Relaxed structures from a DFT study of Cl2 adsorbed on GaN(0001), with NH2 on three in four of the top Ga atoms and NH3 on the rest

They can include metastable forms and reference structures, such as a clean host or a free molecule. Learned potentials proposed many of the starting structures, and made any amorphous part.

A slab (Cl2Ga48H36N60), relaxed in r2SCAN+rVV10 with the first 57 atoms held:
146
Lattice="11.0056 0 0 -5.5028 9.5311 0 0 0 29" pbc="T T F"
H 1.828 0.011 5
H -0.904 1.588 5
H 1.828 3.165 5
H 7.331 3.188 5
H 4.598 4.766 5
H 7.33 6.342 5
H 1.827 6.365 5
H -0.904 7.942 5
H 1.828 9.52 5
N 7.339 0.003 6.02
N 4.586 1.588 5.954
N 10.085 1.588 6.02
N 1.836 3.18 6.02
N 7.339 3.174 6.02
N -0.917 4.766 5.954
N 4.582 4.766 6.02
N -3.667 6.357 6.02
N 1.836 6.351 6.02
N -0.921 7.942 6.02
N 4.586 7.943 5.954
N -3.667 9.528 6.02
Ga 3.708 0.068 6.603
Ga 0.917 1.588 6.64
Ga 6.341 1.589 6.604
Ga 3.708 3.109 6.603
Ga -1.795 3.245 6.604
Ga 0.839 4.766 6.603
Ga 6.42 4.766 6.64
Ga -1.795 6.286 6.603
Ga 3.708 6.422 6.603
Ga 0.917 7.943 6.64
Ga 6.342 7.943 6.603
Ga 3.708 9.463 6.604
N 3.668 0 8.56
N 9.171 0 8.56
N 0.917 1.589 8.56
N 6.42 1.589 8.56
N -1.834 3.177 8.56
N 3.668 3.177 8.56
N 0.917 4.766 8.56
N 6.42 4.766 8.56
N -1.834 6.354 8.56
N 3.668 6.354 8.56
N -4.586 7.943 8.56
N 0.917 7.943 8.56
Ga 1.834 0 9.198
Ga 7.337 0 9.198
Ga -0.917 1.589 9.198
Ga 4.586 1.589 9.198
Ga 1.834 3.177 9.198
Ga 7.337 3.177 9.198
Ga -0.917 4.766 9.198
Ga 4.586 4.766 9.198
Ga -3.668 6.354 9.198
Ga 1.834 6.354 9.198
Ga -0.917 7.943 9.198
Ga 4.586 7.943 9.198
N 1.835 0.003 11.143
N -0.912 1.587 11.136
N 4.588 1.586 11.144
N 1.832 3.174 11.141
N 7.337 3.183 11.136
N -0.919 4.767 11.148
N 4.592 4.767 11.136
N 1.829 6.357 11.139
N 7.334 6.355 11.142
N -0.915 7.942 11.143
N 4.586 7.943 11.145
N 1.831 9.526 11.137
Ga 9.167 0.004 11.782
Ga 0.916 1.586 11.798
Ga 6.43 1.591 11.779
Ga 3.672 3.181 11.774
Ga 9.17 3.17 11.782
Ga 0.92 4.767 11.782
Ga 6.422 4.768 11.803
Ga 3.664 6.35 11.78
Ga -1.841 6.359 11.791
Ga -4.584 7.945 11.79
Ga 0.916 7.943 11.807
Ga -1.833 9.527 11.791
N 9.165 0.009 13.72
N 0.918 1.587 13.74
N 6.435 1.594 13.717
N 3.674 3.183 13.716
N 9.172 3.163 13.721
N 0.921 4.763 13.733
N 6.422 4.769 13.74
N 3.66 6.347 13.717
N -1.847 6.356 13.739
N 0.915 7.941 13.746
N -4.588 7.954 13.74
N -1.828 9.528 13.743
Ga 4.599 1.595 14.292
Ga -0.921 4.757 14.294
Ga 4.569 7.943 14.294
Ga 1.841 0.007 14.398
Ga -0.912 1.584 14.403
Ga 1.834 3.179 14.353
Ga 7.341 3.186 14.392
Ga 4.589 4.771 14.395
Ga 1.836 6.356 14.412
Ga 7.319 6.358 14.407
Ga -0.912 7.931 14.408
Ga 1.831 9.53 14.393
N 7.215 0.065 16.304
N 1.98 0.163 16.298
N 10.133 1.44 16.308
N 4.771 1.629 16.284
N 2.06 3.06 16.284
N 7.466 3.31 16.298
N 4.63 4.671 16.305
N -1.02 4.753 16.269
N 1.905 6.435 16.312
N 7.102 6.439 16.301
N -0.858 7.758 16.305
N 4.459 7.944 16.281
H 5.645 1.105 16.521
H 2.11 2.045 16.468
H 2.976 3.438 16.515
H -1.928 4.302 16.519
H 3.566 7.479 16.544
H 4.841 2.615 16.581
H 5.425 5.248 16.588
H -0.967 5.723 16.597
H 1 6.793 16.623
H 4.479 8.924 16.602
H 8.064 0.469 16.692
H 3.965 1.204 16.738
H -0.002 1.787 16.698
H 7.461 2.397 16.741
H 6.641 3.766 16.675
H -0.275 4.241 16.749
H 3.841 5.149 16.73
H -3.678 7.349 16.684
H 5.246 7.407 16.655
H 1.709 8.65 16.678
H -2.811 9.095 16.697
H 1.137 0.061 16.849
H 9.433 2.028 16.751
H 1.952 5.52 16.754
H -1.744 7.565 16.753
H -0.391 8.489 16.829
H 7.571 5.738 16.862
Cl 1.15 3.571 18.218
Cl 0.192 4.107 20.124

A slab (Cl2Ga48H36N60), relaxed in r2SCAN+rVV10 with the first 57 atoms held:
146
Lattice="11.0056 0 0 -5.5028 9.5311 0 0 0 29" pbc="T T F"
H 1.828 0.011 5
H -0.904 1.588 5
H 1.828 3.165 5
H 7.331 3.188 5
H 4.598 4.766 5
H 7.33 6.342 5
H 1.827 6.365 5
H -0.904 7.942 5
H 1.828 9.52 5
N 7.339 0.003 6.02
N 4.586 1.588 5.954
N 10.085 1.588 6.02
N 1.836 3.18 6.02
N 7.339 3.174 6.02
N -0.917 4.766 5.954
N 4.582 4.766 6.02
N -3.667 6.357 6.02
N 1.836 6.351 6.02
N -0.921 7.942 6.02
N 4.586 7.943 5.954
N -3.667 9.528 6.02
Ga 3.708 0.068 6.603
Ga 0.917 1.588 6.64
Ga 6.341 1.589 6.604
Ga 3.708 3.109 6.603
Ga -1.795 3.245 6.604
Ga 0.839 4.766 6.603
Ga 6.42 4.766 6.64
Ga -1.795 6.286 6.603
Ga 3.708 6.422 6.603
Ga 0.917 7.943 6.64
Ga 6.342 7.943 6.603
Ga 3.708 9.463 6.604
N 3.668 0 8.56
N 9.171 0 8.56
N 0.917 1.589 8.56
N 6.42 1.589 8.56
N -1.834 3.177 8.56
N 3.668 3.177 8.56
N 0.917 4.766 8.56
N 6.42 4.766 8.56
N -1.834 6.354 8.56
N 3.668 6.354 8.56
N -4.586 7.943 8.56
N 0.917 7.943 8.56
Ga 1.834 0 9.198
Ga 7.337 0 9.198
Ga -0.917 1.589 9.198
Ga 4.586 1.589 9.198
Ga 1.834 3.177 9.198
Ga 7.337 3.177 9.198
Ga -0.917 4.766 9.198
Ga 4.586 4.766 9.198
Ga -3.668 6.354 9.198
Ga 1.834 6.354 9.198
Ga -0.917 7.943 9.198
Ga 4.586 7.943 9.198
N 1.836 0.003 11.145
N -0.912 1.585 11.137
N 4.586 1.587 11.146
N 1.83 3.172 11.136
N 7.337 3.183 11.137
N -0.919 4.766 11.146
N 4.592 4.765 11.136
N 1.832 6.361 11.136
N 7.333 6.354 11.144
N -0.915 7.94 11.144
N 4.587 7.944 11.146
N 1.829 9.528 11.137
Ga 9.164 0.004 11.782
Ga 0.916 1.587 11.803
Ga 6.427 1.593 11.782
Ga 3.665 3.182 11.776
Ga 9.171 3.168 11.782
Ga 0.923 4.767 11.777
Ga 6.421 4.766 11.804
Ga 3.667 6.348 11.777
Ga -1.84 6.356 11.791
Ga -4.581 7.947 11.792
Ga 0.916 7.944 11.803
Ga -1.833 9.526 11.792
N 9.155 0.005 13.723
N 0.917 1.586 13.743
N 6.431 1.599 13.723
N 3.663 3.185 13.714
N 9.175 3.161 13.722
N 0.927 4.768 13.714
N 6.422 4.767 13.743
N 3.665 6.345 13.714
N -1.846 6.351 13.745
N 0.915 7.944 13.743
N -4.584 7.954 13.746
N -1.825 9.524 13.746
Ga 4.591 1.603 14.286
Ga -0.909 4.754 14.283
Ga 4.571 7.941 14.284
Ga 1.844 0.015 14.405
Ga 7.322 0.003 14.399
Ga 10.093 1.575 14.399
Ga 1.832 3.179 14.391
Ga 7.346 3.188 14.399
Ga 4.585 4.762 14.393
Ga 1.838 6.356 14.391
Ga 7.32 6.355 14.405
Ga -0.91 7.927 14.405
N 7.18 0.072 16.313
N 1.985 0.164 16.308
N 10.1 1.417 16.315
N 4.641 1.699 16.277
N 1.726 3.193 16.301
N 7.477 3.273 16.313
N -0.856 4.657 16.269
N 4.619 4.666 16.306
N 1.899 6.43 16.306
N 7.119 6.401 16.308
N -0.847 7.731 16.308
N 4.464 7.938 16.277
H 4.687 2.704 16.537
H -0.009 4.111 16.527
H 3.572 7.474 16.538
H 5.481 1.185 16.592
H 3.782 1.287 16.649
H 1.838 2.217 16.586
H -1.72 4.186 16.587
H 5.408 5.252 16.589
H 0.994 6.82 16.582
H 5.252 7.401 16.648
H 4.489 8.922 16.59
H 8.042 0.444 16.703
H -0.072 1.872 16.68
H 9.347 1.981 16.7
H 7.368 2.34 16.703
H 2.537 3.649 16.71
H 6.671 3.773 16.68
H 3.817 5.147 16.703
H 1.87 5.49 16.692
H -0.778 5.601 16.654
H -3.652 7.302 16.707
H -1.739 7.472 16.71
H 1.649 8.654 16.677
H -2.853 9.044 16.708
H 1.118 0.091 16.828
H 7.617 5.686 16.827
H -0.483 8.522 16.827
Cl -0.239 3.251 19.448
Cl 0.771 4.968 19.358
